PBEsol, harmonic predicts that trigonal BaCd2Sb2 (P-3m1, No. 164) (element: Ba) has a PBEsol rms displacement of Ba along one axis at 298 K of 0.116 Å.
PBEsol, harmonic gives tetragonal BaAl2Te4 (I422, No. 97) (element: Ba) a PBEsol rms displacement of Ba along one axis at 298 K of 0.135 Å.
PBEsol, harmonic gives BaAg2S2 (P-3m1) (element: Ba) a PBEsol rms displacement of Ba along one axis at 298 K of 0.100 Å.